* NaVF5 (C2/c): r2SCAN+U largest atomic moment 0.76 μB, magnetisation 0.00 T, lead of parallel spins over the best other order -1 meV per magnetic atom